junction between InAlAs (In content 31.25%) and indium phosphide on InP(110)
functional: HSE06 + spin-orbit coupling
CBM of InP relative to In$_{0.3125}$Al$_{0.6875}$As: -0.400 eV
VBM of In$_{0.3125}$Al$_{0.6875}$As relative to InP: 0.152 eV
calculated bandgap of In$_{0.3125}$Al$_{0.6875}$As: 1.63 eV
calculated bandgap of InP: 1.38 eV

cubic SiC$_2$N$_4$(100)/tetragonal InGaSb$_2$(100) [zincblende (110)] stack
functional: r2SCAN+rVV10 with HSE06 band edges
VBM of SiC$_2$N$_4$ relative to InGaSb$_2$: -2.34 eV
CBM of SiC$_2$N$_4$ relative to InGaSb$_2$: 3.11 eV

film of β-ZrMo$_2$O$_8$(20$\bar{1}$) on rhombohedral cadmium chloride (0001)
functional: r2SCAN+rVV10
work of separation W$_{sep}$: 0.182 J/m²
shortest film–substrate distance: 2.93 angstrom
dipole-induced potential shift at the interface: 0.0988 eV

film of full-Heusler Co$_2$FeAl(100) on face-centered cubic gold(100), fit 2
functional: r2SCAN+rVV10
work of separation W$_{sep}$: 4.07 J/m²
shortest film–substrate distance: 2.65 angstrom
contact potential difference Φ(Co$_2$FeAl) − Φ(Au): -0.960 eV

film of rhombohedral antimony(0001) on high-temperature barium metasilicate (001)
functional: r2SCAN+rVV10
shortest film–substrate distance: 3.09 angstrom
dipole-induced potential shift at the interface: 0.507 eV

P-3m1 TiS2(0001) on P63/mmc WSe2(0001)
functional: r2SCAN+rVV10
work of separation W$_{sep}$: 0.395 J/m²
shortest film–substrate distance: 3.51 angstrom
dipole-induced potential shift at the interface: 0.928 eV

Mo$_{0.25}$W$_{0.75}$Te$_2$/zirconium disulfide van der Waals heterostructure
functional: HSE06 with r2SCAN's spin-orbit shift
remark: unreliable, as it has next to no gap
calculated bandgap of ZrS$_2$: 1.98 eV
calculated bandgap of Mo$_{0.25}$W$_{0.75}$Te$_2$: 1.22 eV

tetragonal barium peroxide (001)/cubic lead selenide (100) stack
functional: r2SCAN+rVV10 with HSE06 band edges
VBM of BaO$_2$ relative to PbSe: -1.57 eV
CBM of BaO$_2$ relative to PbSe: 1.97 eV

film of orthorhombic tin monosulfide (100) on cubic cesium hydride (100), fit 3
functional: r2SCAN+rVV10
work of separation W$_{sep}$: 0.296 J/m²
shortest film–substrate distance: 1.91 angstrom
dipole-induced potential shift at the interface: 1.09 eV

orthorhombic CuCdGaS$_3$(011) slab (space group C222$_1$)
functional: r2SCAN
IP: 5.48 eV

film of hexagonal AuSn(10$\bar{1}$0) on grossite calcium dialuminate (100)
functional: r2SCAN+rVV10
shortest film–substrate distance: 2.41 angstrom
dipole-induced potential shift at the interface: 0.684 eV

film of monoclinic hafnium triselenide (001) on rhombohedral gallium oxide (01$\bar{1}$2), fit 2
functional: r2SCAN+rVV10
work of separation W$_{sep}$: 0.441 J/m²
shortest film–substrate distance: 2.98 angstrom
dipole-induced potential shift at the interface: -0.647 eV

Td-WTe$_2$–bismuth selenide monolayer interface
functional: r2SCAN+rVV10 with HSE06 band edges
remark: this method failed a lab check: a barrier's change between two contacts, against spectra
Schottky barrier height for holes: 1.40 eV

beryllium oxide (10$\bar{1}$0) covered by lead(111)
functional: r2SCAN+rVV10
interlayer distance at the interface: 3.20 angstrom

film of cubic boron arsenide (111)A on rhombohedral thorium(IV) nitride (0001), fit 2
functional: r2SCAN+rVV10
work of separation W$_{sep}$: 2.32 J/m²
shortest film–substrate distance: 1.47 angstrom
dipole-induced potential shift at the interface: 0.696 eV

AlAs0.25Sb0.75/In0.0625Al0.5625Ga0.375Sb on Al0.8125Ga0.1875Sb(001)
functional: HSE06 + spin-orbit coupling
CBM of In$_{0.0625}$Al$_{0.5625}$Ga$_{0.375}$Sb relative to AlAs$_{0.25}$Sb$_{0.75}$: 0.176 eV
VBM of AlAs$_{0.25}$Sb$_{0.75}$ relative to In$_{0.0625}$Al$_{0.5625}$Ga$_{0.375}$Sb: -0.261 eV
calculated bandgap of AlAs$_{0.25}$Sb$_{0.75}$: 1.32 eV
calculated bandgap of In$_{0.0625}$Al$_{0.5625}$Ga$_{0.375}$Sb: 1.23 eV